{"formula": "Ga1 In1 O4 Zn1", "sg": "P2/m", "case": "H–vacancy complex (H_{i}–Vac_{Ga}), Ga and Zn ordered in rows, charge -2, atom: Zn with 5 O at 1.96 to 2.09 Å, 3.0 Å from the defect", "xc": "r2SCAN ΔSCF", "remark": "such values missed their lab check, which had only other elements", "Zn 2p core-level shift (CLS) referenced to the ideal bulk crystal [eV]": -1.04, "initial-state contribution to the Zn 2p core-level shift relative to the perfect crystal [eV]": -1.05, "screening contribution to the Zn 2p binding-energy shift with respect to the pristine crystal [eV]": 0.01}